* Σ31 (651)[-111] symmetric tilt grain boundary in bcc Mo: DFT (PBEsol) (remark: not checked against measurements) separation energy 4.82 J/m^2
* wurtzite AlN with La on 8.33% of the cation sites, (0001) film at +2% biaxial strain, one quasi-random Al44La4N48 cell: DFT (PBEsol) (remark: not checked against measurements) longitudinal sound velocity v$_{33}$^D 9.12 km s⁻¹
* a-Al$_{2}$O$_{3}$ between platinum (111) contacts, model's 10 Pt atoms bonded to nine Pt and one O in the electrode in a stack: PBEsol on r²SCAN geometries (remark: atoms' shifts narrowly missed their lab check; one small model of the interface) mean initial-state Pt 4f BE shift vs. the mean BE inside the electrode -0.02 eV, lowest Pt 4f binding energy shift in the initial-state approximation, relative to the average binding energy in the electrode interior -0.11 eV, highest Pt 4f binding energy shift without final-state screening, with zero at the mean line in the electrode interior 0.18 eV
* aqueous-phase Ti(OH)$_{3}$-NHTi(OH)$_{3}$, before any attack on the bond shown by the dash, its lowest tautomer has a proton moved: ωB97M-V/SMD//B3LYP-D4 Wiberg bond index (WBI) for the Ti-N bond to the departing group 0.47, IAO charge on the central Ti atom 1.41 e, IAO partial charge of the leaving nitrogen atom -0.95 e, energy of the highest occupied molecular orbital -11.114 eV, E$_{LUMO}$ (possibly a diffuse state) 0.473 eV